First-principles data

fluorinated α-Al2O3(0001), with 10.2 F per nm², reaction Al* + 3 F* + 2 CH4(g) → Al vacancy + AlF(CH3)2(g) + 2 HF(g) at a top Al atom (originally bonded to 3 F and 3 O), in a rebuilt form of the surface, 1.37 nm² cell by HSE06-D3(BJ)//r2SCAN+rVV10 (remark: r2SCAN+rVV10 missed its lab check on which materials etch; the starting site has a lower form; the surface has many rebuilt forms, and lower ones may exist) → ΔE_rxn per atom removed (overall reaction) 8.07 eV
anatase titanium dioxide, Ru_Ti, in the growth that favours it most, with chemical potentials relative to the elements of 0 eV for Ru and -6.41 eV for Ti by r2SCAN with HSE06 band edges (remark: not checked against measurements) → E_f(q = -2, E_F = E_VBM) 7.42 eV, midgap formation energy 0.43 eV
(100)-oriented Si (2×1 reconstruction, starting termination of one H per dimer atom, subsequent HCl uptake of 0.8 nm⁻²), recoil ejection of Cl from the surface, kick along the outward normal to the Cl atom, which has 1 Cl-Si bond to the surface and is outermost, 1.18 nm² cell at 0 K by DFT-r2SCAN → initial length of the Cl–Si bond to the surface 2.08 angstrom, pre-kick Bader charge of the kicked Cl -0.76 e
InGaZnO4 (amorphous, bare surface), N atom (bonded to H and 2 Si, and to Ga of the surface; donating an H bond to O) of intact adsorbed SiMe3(NHSiMe3), coverage 0.86 per nm² by HSE06 ΔSCF on r2SCAN+rVV10 geometries (remark: its lab check passed, but had no case like this; one small patch, and a learned potential made the glass; a bond of the surface opens) → N 1s binding energy (referenced to the vacuum level of the adsorbate-free surface, calibrated to one measured line) 404.70 eV